DFT results

- a free-standing (001) film of 6 cation layers cut from monoclinic (P21/c) Hf0.5Zr0.5O2, Hf and Zr in alternate planes, 2×1 cell, bare, doped with 1 Y for Hf and 1 interstitial H per 53 Å² cell, dopants in the middle layers: r2SCAN+rVV10 (remark: not checked against measurements) mean effective coordination number of Y 6.5, mean bond length of Y 2.260 Å, mean Bader charge of Y 2.23 e, shortest distance from Y to H 2.61 Å, mean change in the bond vectors far from the dopants 0.02 Å